DFT results

[HSE06 on r2SCAN geometries] InGaZnO4 in a low-density amorphous state at 4.75 g/cm³, Ga atom (bonded to 4 O at 1.80 to 1.93 Å), melt-quench model no. 2, without defects (remark: such values missed their lab check; a learned potential made the glass): C_Q(⁷¹Ga) = 25.7 MHz
[LAK on r2SCAN geometries] amorphous In-Ga-Zn oxide (In:Ga:Zn = 3:1:2), Ga atom (bonded to 4 O; 3.70 Å from the defect) at an O vacancy holding one H (charge -1; as H on metal; the missing O was bonded to 2 In, 1 Ga and 1 Zn; nearest metals Ga at 1.9 Å, Zn at 1.9 Å, In at 2.1 Å, In at 2.3 Å and In at 3.7 Å) (remark: such values missed their lab check; a learned potential made the glass; metals trap two of the electrons, and in HSE06 such forms are almost never as stable as charge +1): C_Q(⁷¹Ga) = 23.3 MHz
[r2SCAN] non-crystalline Ga2O3, Ga atom (bonded to 5 O; 2.66 Å from the defect) at interstitial H (charge -1; as a hydroxyl; nearest metals Ga at 2.2 Å, Ga at 2.7 Å, Ga at 3.0 Å, Ga at 3.2 Å and Ga at 3.3 Å) (remark: such values missed their lab check; a learned potential made the glass; metals trap two of the electrons, and in HSE06 such forms are almost never as stable as charge +1; includes a lasting rearrangement of the glass): C_Q(⁷¹Ga) = 17.1 MHz, η (EFG) = 0.40
[HSE06 on r2SCAN geometries] amorphous 1:1:4 indium-gallium-zinc oxide, Ga atom (bonded to 5 O; 3.99 Å from the defect) at an O vacancy holding two H (charge 0; as two H on metals; the missing O was bonded to 1 Ga and 2 Zn; nearest metals Zn at 1.8 Å, Zn at 1.9 Å, Ga at 2.4 Å, Zn at 3.3 Å and Ga at 3.3 Å) (remark: such values missed their lab check; a learned potential made the glass): C_Q(⁷¹Ga) = -12.2 MHz
[r2SCAN] amorphous 1:2:1 indium-gallium-zinc oxide, Ga atom (bonded to 4 O; 3.14 Å from the defect) at an O vacancy holding one H (charge -1; as H on metal; the missing O was bonded to 1 In, 2 Ga and 1 Zn; nearest metals Zn at 1.8 Å, In at 2.2 Å, Ga at 2.4 Å, Ga at 3.1 Å and Zn at 3.4 Å) (remark: such values missed their lab check; a learned potential made the glass; it may ionize in a larger cell; metals trap two of the electrons, and in HSE06 such forms are almost never as stable as charge +1; the sign means little, as η is near 1): C_Q(⁷¹Ga) = 14.8 MHz, η (EFG) = 0.93
[r2SCAN] amorphous 3:1:1 indium-gallium-zinc oxide, Ga atom (bonded to 4 O at 1.82 to 1.87 Å), melt-quench model no. 3, without defects (remark: such values missed their lab check; a learned potential made the glass): C_Q(⁷¹Ga) = -11.5 MHz, η (EFG) = 0.55
[r2SCAN] amorphous Ga-Zn oxide (Ga:Zn = 1:2), Ga atom (bonded to 4 O; 3.02 Å from the defect) at interstitial H (charge -1; as a hydroxyl; nearest metals Zn at 2.5 Å, Zn at 2.7 Å, Zn at 2.8 Å, Ga at 2.9 Å and Ga at 3.0 Å) (remark: such values missed their lab check; a learned potential made the glass; it may ionize in a larger cell; metals trap two of the electrons, and in HSE06 such forms are almost never as stable as charge +1): C_Q(⁷¹Ga) = 16.7 MHz, η (EFG) = 0.81
[HSE06 on r2SCAN geometries] amorphous 4:1:1 indium-gallium-zinc oxide, Ga atom (bonded to 5 O; 2.96 Å from the defect) at an O vacancy holding one H (charge -1; as H on metal; the missing O was bonded to 2 In and 2 Ga; nearest metals Ga at 1.8 Å, Ga at 2.2 Å, In at 2.3 Å, In at 2.3 Å and Ga at 3.4 Å) (remark: such values missed their lab check; a learned potential made the glass; the structure isn't a minimum in HSE06; it may ionize in a larger cell; metals trap two of the electrons, and in HSE06 such forms are almost never as stable as charge +1): C_Q(⁷¹Ga) = 24.5 MHz
[LAK on r2SCAN geometries] amorphous Ga-Zn oxide (Ga:Zn = 1:5), Ga atom (with a share of the trapped electrons; neighbours O at 1.84, 1.89 and 1.95 Å; nearest metal Zn at 2.34 Å; 2.46 Å from the defect) at an O vacancy holding one H (charge -1; as H on metal; the missing O was bonded to 2 Ga and 1 Zn; nearest metals Ga at 1.7 Å, Zn at 1.8 Å, Ga at 2.5 Å, Zn at 3.1 Å and Zn at 3.3 Å) (remark: such values missed their lab check; a learned potential made the glass; metals trap two of the electrons, and in HSE06 such forms are almost never as stable as charge +1): C_Q(⁷¹Ga) = 29.6 MHz, η (EFG) = 0.71
[LAK on r2SCAN geometries] a-In-Ga-O (cation ratio In:Ga = 1:2), Ga atom (bonded to 5 O; 3.43 Å from the defect) at an O vacancy (charge 0; the missing O was bonded to 1 In and 2 Ga; nearest metals Ga at 1.4 Å, Ga at 2.0 Å, In at 2.1 Å, Ga at 3.4 Å and Ga at 3.4 Å) (remark: such values missed their lab check; a learned potential made the glass): C_Q(⁷¹Ga) = -23.2 MHz
[LAK on r2SCAN geometries] amorphous 4:2:3 indium-gallium-zinc oxide, Ga atom (bonded to 4 O at 1.84 to 1.88 Å), melt-quench model no. 3, without defects (remark: such values missed their lab check; a learned potential made the glass): C_Q(⁷¹Ga) = 17.7 MHz
[r2SCAN] amorphous 5:1:6 indium-gallium-zinc oxide, Ga atom (bonded to 5 O; 3.75 Å from the defect) at an O vacancy holding two H (charge 0; as two H on metals; the missing O was bonded to 1 In and 3 Zn; nearest metals Zn at 1.9 Å, Zn at 1.9 Å, In at 2.1 Å, Zn at 2.2 Å and In at 3.6 Å) (remark: such values missed their lab check; a learned potential made the glass): C_Q(⁷¹Ga) = -22.1 MHz, η (EFG) = 0.51
[r2SCAN with semicore states] amorphous 1:4:1 indium-gallium-zinc oxide, Ga atom (bonded to 5 O at 1.84 to 2.03 Å), melt-quench model no. 1, without defects (remark: such values missed their lab check; a learned potential made the glass): C_Q(⁷¹Ga) = -22.6 MHz
[HSE06 on r2SCAN geometries] amorphous In-Ga-Zn oxide (In:Ga:Zn = 1:3:2), Ga atom (with a share of the trapped electrons; neighbours O at 1.87, 1.89 and 1.95 Å; nearest metal Zn at 2.57 Å; 1.38 Å from the defect) at an O vacancy (charge 0; the missing O was bonded to 1 In, 1 Ga and 2 Zn; nearest metals Ga at 1.4 Å, Zn at 1.4 Å, In at 2.5 Å, Zn at 2.7 Å and Zn at 3.4 Å) (remark: such values missed their lab check; a learned potential made the glass): C_Q(⁷¹Ga) = -25.4 MHz, η (EFG) = 0.44
[r2SCAN] a-Ga-Zn-O (cation ratio Ga:Zn = 5:1), Ga atom (bonded to 4 O; to 5 O without the defect; 3.70 Å from the defect) at interstitial H (charge -1; as a hydroxyl; nearest metals Zn at 2.4 Å, Ga at 2.4 Å, Ga at 2.9 Å, Ga at 3.1 Å and Ga at 3.6 Å) (remark: such values missed their lab check; a learned potential made the glass; metals trap two of the electrons, and in HSE06 such forms are almost never as stable as charge +1; includes a lasting rearrangement of the glass): C_Q(⁷¹Ga) = -18.9 MHz, η (EFG) = 0.36
[r2SCAN] amorphous 3:2:1 indium-gallium-zinc oxide, Ga atom (bonded to 5 O; 2.80 Å from the defect) at interstitial H (charge -1; as a hydroxyl; nearest metals Zn at 2.3 Å, Ga at 2.5 Å, In at 2.7 Å, In at 2.7 Å and In at 2.7 Å) (remark: such values missed their lab check; a learned potential made the glass; it may ionize in a larger cell; metals trap two of the electrons, and in HSE06 such forms are almost never as stable as charge +1; includes a lasting rearrangement of the glass): C_Q(⁷¹Ga) = 16.4 MHz, η (EFG) = 0.44
[r2SCAN] amorphous 10:1:1 indium-gallium-zinc oxide, Ga atom (bonded to 4 O; 2.92 Å from the defect) at interstitial H (charge -1; as H on metal; nearest metals In at 1.8 Å, In at 2.1 Å, Ga at 2.9 Å, In at 3.6 Å and In at 3.7 Å) (remark: such values missed their lab check; a learned potential made the glass; usually not the lowest form at this charge): C_Q(⁷¹Ga) = 21.5 MHz, η (EFG) = 0.83